## gaseous CdO, name: cadmium monoxide
ωB97X-D3(BJ) results
remark: the neutral has a lower form
vibrational zero-point energy: 0.030 eV
ωe: 488 1/cm

## gaseous InCl2(OCH2CF3)⁻, doublet, anion of: dichloro(2,2,2-trifluoroethoxo)indium
ωB97X-D3(BJ) results
vibrational zero-point energy: 1.319 eV

## gaseous Ga(NHMe)3, name: tris(methylamido)gallium
ωB97X-D3(BJ) results
vibrational zero-point energy: 4.408 eV

## gaseous GaBr3(C2H4)⁻, doublet, anion of: tribromo(ethylene)gallium
ωB97X-D3(BJ) results
vibrational zero-point energy: 1.457 eV

## gaseous MnH(CO)4⁺, quartet, cation of: tetracarbonylhydridomanganese
ωB97X-D3(BJ) results
remark: a ground state's spin is unsure
vibrational zero-point energy: 1.021 eV

## gaseous CHF2I⁻, doublet, in loosely held pieces, anion of: difluoroiodomethane
ωB97X-D3(BJ) results
vibrational zero-point energy: 0.532 eV
harmonic frequency of the softest vibrational mode: 56 1/cm
highest normal-mode frequency (harmonic): 3037 1/cm

## gaseous Ru(OH)⁺, quintet, cation of: hydroxoruthenium
ωB97X-D3(BJ) results
vibrational zero-point energy: 0.308 eV

## gaseous Se2⁺, doublet, cation of: diselenium
ωB97X-D3(BJ) results
vibrational zero-point energy: 0.031 eV
ωe: 493 1/cm